Crystal	System	Method	Remark	Result
Ru(0001)/amorphous HfO₂/Ru(0001) stack	O atom (bonded to 2 Hf at 1.96 to 2.03 Å with an angle of 112°; 4.9 Å into the amorphous HfO2 from the electrode's outer plane) in a stack	r2SCAN	one small model of the interface; the stack has a lower, rebuilt form	O Bader charge (ground state) -1.27 e; number of electrons gained by the core-ionized atom in bands within ~1 eV of E_F 0.00
C₂F₄ adsorbed on α-cristobalite SiO₂(101) with 4.9 × 10¹⁴ single silanols per cm²	adsorbed without dissociation, 0.61/nm²	rev-vdW-DF2//r²SCAN+rVV10	the same calculation in r2SCAN+rVV10 missed its lab check; at best metastable, as a reacted form is lower in r2SCAN+rVV10	adsorption energy, negative when adsorption is favourable -0.25 eV
Zn-Hf co-doped wurtzite AlN with 16.7% Zn and 16.7% Hf on the cation sites	(0001) film, biaxial strain ε = +2%, one Al₃₂Zn₈Hf₈N₄₈ quasirandom cell, no domain walls	LDA	the same calculation in r2SCAN+rVV10 missed its lab check	effective thin-film piezoelectric coefficient d33,f (substrate-clamped, along the surface normal) 14.46 pm/V
IrH(CO)₄(a) → IrH(CO)₃(a) + CO(a) on the iridium (111) surface	-	harmonic transition-state theory on r²SCAN+rVV10//rev-vdW-DF2	the same calculation in rev-vdW-DF2 missed its lab check on barriers; it probably has a faster way to split; no saddle, as the path falls straight to the products; a reactant or product has no intact minimum	common logarithm of the rate constant of the back reaction in s⁻¹ per site, at 300 °C and unit coverages 1.8
O-terminated TiN(111) with 1 ML O on the sites of the next N layer and H on 1/3 of the O atoms	inhibitor layer of bis(dimethylamino)dimethylsilane (bound by SiMe2(NMe2)2 + H* → SiC4H12N* + C2H7N), A = 1.62 nm² per cell	rev-vdW-DF2//r²SCAN+rVV10	r2SCAN+rVV10 missed its lab check on layers' densities and losses; sensitive to the site; some protons have moved; this layer may not form	saturation coverage θ_sat (filled until no sites remain or further molecules gain over 1.3 eV less than the first) 1.8 molecules per nm²
2H-AlN	Ca substitutional on Al, energetically preferred configuration in each charge state	HSE06	not checked against measurements	formation energy change ΔE_form of the defect in charge state 0 for a -1.5% hydrostatic change in cell volume 244 meV; formation energy change ΔE_form of the defect in charge state 0 for a +1.5% hydrostatic change in cell volume -240 meV; E_form(ε_biax = -2%) − E_form(ε_biax = 0), (001) plane, q = 0 522 meV; E_form(ε_biax = +2%) − E_form(ε_biax = 0), (001) plane, q = 0 -562 meV; strain-induced shift in formation energy for the lowest-energy defect orientation, uniaxial stress along [100], -1% strain, q = 0 93 meV; strain-induced shift in formation energy for the lowest-energy defect orientation, uniaxial stress along [100], +1% strain, q = 0 -102 meV
the aqueous cleavage of the Zr-O bond of ZrF3-OZr(OH)3 (a cluster model of ZrO2) by HF with H3O⁺	3 further explicit waters, etchant at 1 mol/L, its parts already together, a path on which the metal first binds the new group	ωB97M-V/SMD//B3LYP-D4	this method missed its lab check; includes the metal's uptake of water; the metal may hold too few waters; forms with a further bridge, which can be much lower, were left out	electronic energy of the pre-reaction complex with respect to the separated reactants -225.4 kJ/mol; electronic energy of the first transition state (Zr-F bond formation) relative to the separated reactants -194.9 kJ/mol; E_el(INT1, bond intact, new non-water group on the metal) − E_el(separated reactants) -262.1 kJ/mol; electronic energy of the second saddle point (2 H transferred) relative to the separated-reactant asymptote -208.4 kJ/mol; electronic energy of IM2 (uncleaved, with a new non-water group attached to the metal) relative to the sum of the isolated reactant energies -225.5 kJ/mol; electronic energy of the third saddle point (Zr-O breaking) relative to the separated-reactant limit -199.5 kJ/mol
gaseous [Be(NEtMe)2]2	-	PBE0-D3(BJ)	-	shortest center-to-ligand Be-N distance 1.532 Å; longest Be–N distance from central atom to ligand 1.698 Å; IAO atomic charge at the Be center 1.54 e; net Bader charge on the Be center 1.69 e; M–M distance, where M is the central atom 2.202 Å